| compound | case | functional | remark | result |
|---|---|---|---|---|
| clean monoclinic HfO2(-111) | reaction SiMe3Cl → SiMe3* + Cl* (dissociative adsorption), A = 1.31 nm² per surface cell | r2SCAN+rVV10 | the product has a lower form | change in zero-point energy from the separated reactants to the product 0.00 eV |
| non-crystalline Zn2SiO4 | reaction Zn-O + CH3OH → Zn-OCH3 + H-O of one molecule with one Zn-O bond, one 1.94 Å bond, chosen for its low-lying saddle point, between the attacked Zn (bonded to 4 O) and the leaving O (bonded to 1 Si and 2 Zn, at 91° and 164° to the bond) | r2SCAN+rVV10 | a learned potential made the glass; other bonds change too; the attacked bond doesn't fully break; counted from a lower form of the glass | zero-point energy correction to the reaction energy (relative to the free gas and the empty glass) 0.07 eV |
| amorphous sp²-BN | reaction B-N + HBr → B-Br + H-N of one molecule with one B-N bond, one bond chosen for a low-lying TS, d(B–N) = 1.44 Å, ∠B–N–B = 106° and 112° from this bond, 3 N on the attacked B, 3 B on the leaving N | r2SCAN+rVV10 | the glass is a bond-switching model; the molecule falls apart with no barrier; the attacked bond doesn't fully break | zero-point energy correction to the reaction energy (relative to the free gas and the empty glass) 0.15 eV |
| Ge(110):F with one F per top Ge | etch step F(g) → F (on its neighbour Ge), with the surface's Ge-Ge parted (the first reaction of F• near the Ge-Ge chain bond of (*Ge)(*GeF)2GeF), surface area of 1.36 nm² per cell | r2SCAN+rVV10 | - | ΔE_ZPE for the reaction, from isolated reactants to product 0.05 eV |
| Co(0001) clean surface | reaction W(CO)5* → W(CO)4* + CO* (further dissociation; following W(CO)6 → W(CO)5* + CO*; the grafted W is bonded to three Co of the surface), A = 0.84 nm² per surface cell | r2SCAN+rVV10 | the initial surface has a lower form | change in zero-point energy on reaction -0.03 eV |
| hydroxylated anatase TiO2(001) surface with a terminal OH density of 4.7 nm⁻² | reaction O-Ti(OiPr)3* + O → O-Ti(OiPr)2(OCMe2)* + OH (hydrogen abstraction by a radical; following O-H* + Ti(OiPr)4 → O-Ti(OiPr)3* + iPrOH; the grafted Ti is bonded to one O and one OH of the surface), A = 1.28 nm² per surface cell | r2SCAN+rVV10 | its electronic state is in doubt | ΔZPE of reaction (separated reactants → separated products) -0.10 eV |
| Ru(0001) clean surface | reaction Ru(EtCp)2 → Ru(EtCp)* + EtCp* (dissociative adsorption), A = 1.01 nm² per surface cell | r2SCAN+rVV10 | - | change in zero-point energy from the separated reactants to the product -0.12 eV |
| fluorinated bixbyite In2O3(111), with 10.1 F per nm² | etch step *InF3 + *O + HF(g) + H2O(g) → *InF3-F + *O-H + H2O(g) (HF splitting its H-F bond over InF3 and O, with H2O as the proton's relay), at a site with one In that starts bonded to O at 2.09, O at 2.17, O at 2.29, F at 2.11, F at 2.16 and F at 2.24 Å, 1.78 nm² cell | r2SCAN+rVV10 | a surface atom is also pulled from its site; the surface has many forms, and lower ones may exist | ΔZPE of reaction (isolated reactants to isolated products) 0.11 eV |
| SiO2(101) (α-cristobalite) with a surface hydroxyl density of 4.9 nm⁻² in the form of single silanols | etch step (*NH)(*O)2SiF + HF(g) + NH3(g) → (*O)2SiF2···*NH2 + NH3(g) (HF adding across the Si-N back bond, with NH3 as the proton's relay; NH in place of one of the site's O neighbours), surface area of 1.63 nm² per cell | r2SCAN+rVV10 | - | ΔZPE of reaction (separated reactants → separated products) 0.16 eV |
| non-crystalline MgAl2O4 | reaction Al-O + HF → Al-F + H-O of one molecule with one Al-O bond, at one 1.76 Å bond between the attacked Al (bonded to 4 O) and the leaving O (bonded to 2 Al and 1 Mg, at 109° and 151° to the bond), selected for its low transition state | r2SCAN+rVV10 | a learned potential made the glass; other bonds change too; the attacked bond doesn't fully break | zero-point energy correction to the reaction energy (relative to the free gas and the empty glass) 0.10 eV |
| non-crystalline La2Si2O7 | reaction Si-O + HF → Si-F + H-O of one molecule with one Si-O bond, at one 1.63 Å bond between the attacked Si (bonded to 4 O) and the leaving O (bonded to 1 Si and 2 La, at 94° and 133° to the bond), selected for its low transition state | r2SCAN+rVV10 | a learned potential made the glass; other bonds change too; the molecule splits at another bond first; the attacked bond doesn't fully break | zero-point energy correction to the reaction energy (relative to the free gas and the empty glass) 0.11 eV |
| fivefold-coordinated site on ScF3(100) | ligand transfer F* + HI → I* + HF, which hands I to a top Sc atom (originally bonded to 5 F), surface area of 1.62 nm² per cell | r2SCAN+rVV10 | - | ΔZPE of reaction (separated reactants → separated products) 0.07 eV |
| Si(110):H with one H per top Si | etch step (*Si)(*SiH)SiCl2 + Cl(g) → (*SiH)SiCl3 + *Si• (Cl• breaking the Si-Si back bond; once the site has reacted with 1 HCl), surface area of 1.25 nm² per cell | r2SCAN+rVV10 | other bonds change too; without the halogen atom's spin-orbit coupling | ΔE_ZPE for the reaction, from isolated reactants to product 0.04 eV |
| non-crystalline HfSiO4 | reaction Hf-O + H2S → Hf-SH + H-O of one molecule with one Hf-O bond, single representative site, r(Hf–O) = 2.07 Å, 6 O on the attacked Hf, 1 Si + 2 Hf on the leaving O, angles to the bond 100°/141° | r2SCAN+rVV10 | a learned potential made the glass; other bonds change too; the attacked bond doesn't fully break | zero-point energy correction to the reaction energy (relative to the free gas and the empty glass) 0.20 eV |
| otherwise H-passivated C(110) diamond surface | reaction CH3* + H* → CH4(g) (recombinative desorption) at two bonded surface atoms (C-CH3 and C-H), A = 1.07 nm² per surface cell | r2SCAN+rVV10 | - | zero-point vibrational energy (ZPVE) correction to the reaction energy for forming the separated products -0.24 eV |
| non-crystalline La2O3 | reaction La-O + HCl → La-Cl + H-O of one molecule with one La-O bond, for one 2.46 Å La–O linkage taken as typical, its attacked La having 7 bonds to O and its outgoing O bridging 4 La at 104°, 106° and 135° to the linkage | r2SCAN+rVV10 | a learned potential made the glass; other bonds change too; the molecule falls apart with no barrier; the attacked bond doesn't fully break; includes a lasting rearrangement of the glass | zero-point energy correction to the reaction energy (relative to the free gas and the empty glass) 0.14 eV |
| clean InAs(110) slab | etch step (*As)(*Br)InBr2 → the surface without it + InBr3(g) (InBr3 leaving; once the site has reacted with 3 Br2), surface area of 1.57 nm² per cell | r2SCAN+rVV10 | - | zero-point energy correction to the reaction energy, products separated -0.02 eV |
| β-Si3N4(0001) with 6.0 F and 6.0 NH per nm² | etch step (*N)2(*NH)SiF + Cl(g) → (*N)2SiClF + *NH• (Cl• breaking the Si-N back bond (to *NH), from the Si side), 1.50 nm² cell | r2SCAN+rVV10 | other bonds change too; without the halogen atom's spin-orbit coupling | ΔE_ZPE for the reaction, from isolated reactants to product -0.01 eV |
| otherwise H-covered Ge(001) with a (2×1) reconstruction | reaction H* + Cl* → HCl(g) (recombinative desorption) at neighbouring atoms of two dimers in one row (Ge-H and Sn-Cl), A = 2.56 nm² per surface cell | r2SCAN+rVV10 | - | zero-point vibrational energy (ZPVE) correction to the reaction energy for forming the separated products -0.06 eV |
| non-crystalline Zr2Al2O7 | reaction Al-O + H2 → Al-H + H-O of one molecule with one Al-O bond, one scissile bond (1.86 Å, chosen for a low TS), attacked Al center bound to 5 O, leaving-group O to 2 Al and 2 Zr at 90°, 132° and 140° to the scissile bond | r2SCAN+rVV10 | a learned potential made the glass; other bonds change too | zero-point energy correction to the reaction energy (relative to the free gas and the empty glass) 0.25 eV |
| otherwise clean Si0.5Ge0.5(001)-2×1, strained to the lattice of Si (−2.0%) | reaction CH2* → CH* + H* (decomposition of an adsorbed fragment; the group's H moves to a surface Ge atom that is bonded to its site) bridging neighbouring atoms of two dimers in one row (Si and Si), 2.36 nm² cell | r2SCAN+rVV10 | a state with two lone dangling bonds may have a lower, spin-polarized form; may include a dimer's change of tilt; one random arrangement of the alloy; other bonds change too; the path was followed in a higher electronic state | change in zero-point energy on reaction -0.13 eV |
| GaAs(111)B-2×2 free of foreign adsorbates | reaction H2S(g) → SH* + H* (dissociative adsorption) at two atoms of one trimer (bare As and bare As), A = 1.66 nm² per surface cell | r2SCAN+rVV10 | other bonds change too | change in zero-point energy from the separated reactants to the product 0.04 eV |
| Al(111) clean surface | reaction WCl4* → WCl3* + Cl* (further dissociation; following WCl5 → WCl4* + Cl*; the grafted W is bonded to four Al of the surface), A = 1.10 nm² per surface cell | r2SCAN+rVV10 | - | change in zero-point energy on reaction -0.02 eV |
| amorphous Y2Si2O7 | reaction Si-O + HF → Si-F + H-O of one molecule with one Si-O bond, at one 1.67 Å bond picked as typical, with the attacked Si bonded to 4 O, and the leaving O to 2 Si at an angle of 123° to the bond | r2SCAN+rVV10 | a learned potential made the glass; other bonds change too | zero-point energy correction to the reaction energy (relative to the free gas and the empty glass) 0.12 eV |
| hydroxylated bixbyite Y2O3(111) surface with a bridging OH density of 3.1 nm⁻² | reaction O-H* + TiCl4 → O-TiCl3* + HCl (first ligand exchange), A = 1.94 nm² per surface cell | r2SCAN+rVV10 | other bonds change too | ΔZPE of reaction (separated reactants → separated products) -0.08 eV |
| clean CaO(100) slab | ligand transfer O* + Hhfac → O-H* + hfac*, which hands hfac to a top Ca atom (originally bonded to 5 O), surface area of 1.37 nm² per cell | r2SCAN+rVV10 | - | ΔE_ZPE for the reaction, from isolated reactants to product -0.01 eV |
| bare Cu2O(111) | etch step HF(g) → F (on 1 Cu) + H (on 1 O), with the surface's Cu-Cu, Cu-Cu and Cu-Cu formed, and Cu-Cu, Cu-Cu, Cu-Cu, Cu-Cu, Cu-Cu and Cu-Cu parted (HF splitting its H-F bond, starting over Cu and O), 1.24 nm² cell | r2SCAN+rVV10 | the starting surface has a lower form; the surface is metastable, as it has a lower form | ΔZPE_rxn (separated reactants → product) 0.10 eV |
| fluorinated rutile SnO2(110) (9.3 F/nm²) | ligand transfer F* + AlCl2(CH3) → Cl* + AlFCl(CH3), which hands Cl to a top Sn atom (originally bonded to 5 O and 1 F), surface area of 1.29 nm² per cell | r2SCAN+rVV10 | sensitive to the slab's thickness; the product has a lower form | ΔZPE of reaction (separated reactants → separated products) 0.01 eV |
| hydroxylated monoclinic ZrO2 (001) with a bridging OH density of 7.5 nm⁻² | reaction O-H* + O-Ta(NMe2)4* → (O)2Ta(NMe2)3* + HNMe2 (later ligand exchange; following O-H* + Ta(NMe2)5 → O-Ta(NMe2)4* + HNMe2; the grafted Ta is bonded to two O of the surface), in-plane supercell area of 1.07 nm² | r2SCAN+rVV10 | other bonds change too | ΔZPE of the reaction to the separated products -0.07 eV |
| Pt(111) clean surface | reaction NMe2* → NMe* + CH3* (ligand's decomposition on a metal; following HNMe2 → NMe2* + H), A = 1.07 nm² per surface cell | r2SCAN+rVV10 | its electronic state is in doubt; the initial surface has a lower form | change in zero-point energy on reaction -0.01 eV |
| Ti(0001) bearing 3.4 terrace Cl per nm² | etch step *TiCl2 + *Cl → TiCl3(g) (the Ti is an adatom, and takes Cl from the terrace), surface area of 1.19 nm² per cell | r2SCAN+rVV10 | r2SCAN+rVV10's magnetism here may be an artefact; the open-shell product is less sure | zero-point energy correction to the reaction energy, products separated -0.04 eV |
| clean MgO(100) slab | ligand transfer O* + MoF6 → O-MoF5* + F*, which hands F to a top Mg atom (originally bonded to 5 O), surface area of 1.41 nm² per cell | r2SCAN+rVV10 | includes a rearrangement of the surface; its electronic state is in doubt; the path was followed in a higher electronic state | ΔE_ZPE for the reaction, from isolated reactants to product 0.00 eV |